pristine NiSi(010) in the Pnma setting with b as the smallest lattice parameter, Zr atom (bonded to 3 N and 5 C, and to Si and Ni of the surface) of intact adsorbed ZrCp(NMe2)3, coverage 0.44 per nm² by PBEsol ΔSCF on r2SCAN+rVV10 geometries (remark: not checked against measurements; the thin slab distorts; the surface is metastable, as it has a lower form; partly dissociated, with a bond stretched by over 18%; less sure for a transition metal in a compound) → core-level Zr 3d5/2 binding-energy shift (relative to Zr bonded to 3 N and 5 C in gaseous ZrCp(NMe2)3, after adding the adsorbate-free surface's work function) 0.18 eV
hydroxylated monoclinic ZrO2(-111), with 4.5 bridging OH per nm², Zr atom (bonded to 4 N, and to 2 O of the surface) of intact adsorbed Zr(NEtMe)4, coverage 0.75 per nm² by PBEsol ΔSCF on r2SCAN+rVV10 geometries (remark: not checked against measurements; a bond of the surface opens; less sure for a transition metal in a compound) → core-level Zr 3d5/2 binding-energy shift (relative to Zr bonded to 4 N in gaseous Zr(NEtMe)4) 0.53 eV